DFT results

Crystal, Space group, System, Theory, Remark, Formation energy E_f [eV]
monoclinic calcium copper rhodium oxide (Ca3CuRhO6), #15, "neutral interstitial Li, 44-atom supercell, elemental reference states", DFT-PBEsol, -, -1.3
orthorhombic La5Si2Sb, #69, "neutral La monovacancy (site 1 of 3), 32-atom supercell, elemental reference states", DFT-r2SCAN, "doubtful: the cells may differ in a second way, such as a distortion that only some of them made, so their differences needn't come from the stated change", 0.5
triclinic vanadium gallium carbide (V8GaC4), #2, "neutral vanadium monovacancy (site 1 of 4), 26-atom supercell, elemental reference states", DFT-r2SCAN, -, 3.7
trigonal CsPdO6I, #149, "neutral interstitial Kr, 27-atom supercell, elemental reference states", DFT-r2SCAN, -, 1.0
Ba2Pd4GaSb3, P-4m2, "neutral Sb vacancy (4-fold site), 30-atom cell, from the pure elements", DFT-HSE06, doubtful: it includes the strain energy of another functional's geometry, 2.3
tetragonal strontium palladium nickel antimonide (SrPdNiSb2), #129, "neutral Ni monovacancy, 30-atom supercell, elemental reference states", DFT-PBEsol, -, 0.4
Ti2TaSn, P42/mmc, "neutral Ti-on-Ta antisite, 32-atom cell, from the pure elements", DFT-PBEsol, -, -0.5
MgPt6Pd, Fm-3m, "neutral Pd-on-Mg antisite, 32-atom cell, from the pure elements", r2SCAN+SOC, doubtful, 2.4
MgCdSSe, Pm, "neutral Cd vacancy (next to 1 S and 3 Se), 32-atom cell, from the pure elements", DFT-HSE06, -, 3.8
orthorhombic In2Al2NP3, #25, "neutral Al monovacancy, 32-atom supercell, elemental reference states", r2SCAN+rVV10, -, 5.7
orthorhombic Zr-Zn-Sn compound Zr5Zn2Sn, #69, "neutral Zr monovacancy (11-fold site), 32-atom supercell, elemental reference states", PET-OMat-S (machine-learned potential), -, 2.0
Ga5AlP2Sb4, P1, "neutral Ga vacancy (site 1 of 3), 24-atom cell, from the pure elements", SCAN, doubtful: it includes the strain energy of another functional's geometry, 2.5